Computed values

- PtBaSb (space group P6<sub>3</sub>/mmc): r²SCAN+rVV10 volume 29 Å³ per atom
- TaBaO<sub>3</sub> (space group Pm-3m): r2SCAN density 8.88 g/cm³, energy above competing phases 40 meV/atom, cohesive energy 6.85 eV/atom, states at Fermi level 0.23 per eV per atom
- RaPt (space group P63/mmc): r2SCAN volume 32 Å³ per atom
- SnHg<sub>2</sub>Se<sub>4</sub> (space group Pmn2<sub>1</sub>): HSE06 magnetic moment 0.0 μB per atom
- FrTaB2O6 (space group Pmn21): r2SCAN electronic permittivity 3.30, lowest optical vibration at Γ 26 cm⁻¹, highest vibration at Γ, with the longitudinal shift 1525 cm⁻¹, mean frequency of the polar vibrations 137 cm⁻¹, ions' part of the static permittivity 10.3
- γ-Ag<sub>3</sub>SI: r²SCAN+rVV10 density 6.97 g/cm³, energy above competing phases 21 meV/atom, cohesive energy 2.96 eV/atom; vs measured: Ag3SI (β, Pm-3m): density 6.86 g/cm³ (single crystal, measured density)
- InPt<sub>2</sub>Sb (space group Pmma): r2SCAN phonon-limited resistivity at 300 K along the best direction 8.48 μΩ cm, ratio of the highest to the lowest resistivity by direction 2.14, phonon-limited resistivity at 77 K by Ziman's formula in r2SCAN 2.52 μΩ cm, rise of the phonon-limited resistivity with temperature at 300 K in r2SCAN 0.345 % per K, Drude lifetime of the electrons at 300 K in r2SCAN 12.0 fs, plasma energy in r2SCAN 5.78 eV
- CdHgMg (space group P4mm): r2SCAN computed band gap 0.0 eV
- Ir<sub>2</sub>KAs<sub>2</sub> (space group I4/mmm): r2SCAN formation energy -0.5 eV per atom
- BeB<sub>2</sub>Se<sub>4</sub> (space group Pc): r2SCAN formation energy -0.4 eV per atom
- ReHgO<sub>4</sub> (space group P2<sub>1</sub>/c): r²SCAN+rVV10 (remark: or more) electron mass in the heaviest direction 50 mₑ
- Al<sub>2</sub>Ag<sub>5</sub>Cu (space group P4/mmm): r²SCAN+rVV10 highest plasma frequency of any direction 7.03 eV, difference between the highest and the lowest plasma frequency 0.11 eV
- AlGaRh<sub>2</sub> (space group P4/mmm): r2SCAN magnetic moment 0.0 μB per atom
- AgH3F4 (space group R-3): r²SCAN+D4, averaged at 300 K mean hole mass 16.23 mₑ
- rhombohedral GaLaO<sub>3</sub>: r2SCAN highest zone-centre line's slope with pressure 6.77 cm⁻¹ per GPa, highest zone-centre line's Grüneisen parameter 1.77, highest Raman-active line's slope with pressure 2.29 cm⁻¹ per GPa, least Grüneisen parameter of a zone-centre line above 50 cm⁻¹ -0.08, bulk modulus under hydrostatic pressure 187 GPa, highest vibration at Γ, without the longitudinal shift 719 cm⁻¹
- Sc<sub>2</sub>AlO<sub>6</sub>B (space group P2<sub>1</sub>/m): PBEsol formation energy -3.2 eV per atom